Calculated properties

Compound	Symmetry	Case	Functional	Remark	Result
CuSnO₂	#99	2D slab, 4 layers	rev-vdW-DF2	-	mean nearest-neighbor separation 2.024 Å; out-of-plane distance between the outermost atoms 14.88 Å; mean interlayer spacing ⟨d⟩ 4.439 Å
Co2PAs	Pmn21	-	SevenNet-l3i5 (machine-learned potential)	-	K0 159 GPa
HfSSe	-	sheet	PBE	-	VBM depth below vacuum 5.8 eV
fully lithiated graphite (LiC₆)	-	Mg incorporated on the Li sublattice, under -3% of biaxial strain in the (0001) plane, 1 in 6	PBE	doubtful: it includes the strain energy of another functional's geometry	substitution energy 2.3 eV
HfZrSe₃Te	#11	2D slab, 1 layer	PBE+D3(BJ)	-	cleavage energy 0.4 J m-2
ordered GaAs₀.₅P₀.₅	#8	-	LDA	doubtful: it includes the strain energy of another functional's geometry	E_form -0.3 eV atom⁻¹
HfWO₅	#51	neutral antisite W on the Hf sublattice, 28-atom cell	PBEsol	doubtful: the moment doesn't fit the electron count, so bands are partly filled on this k-mesh	total spin magnetic moment of the cell 0.889 μB; maximum site-projected spin moment 0.240 μB
Ga2AlN3	Cm	Mg substituting for Al (site 2 of 2), 16.7% Mg	revPBE	doubtful	total spin magnetic moment of the cell 0.093 μB; maximum site-projected spin moment 0.006 μB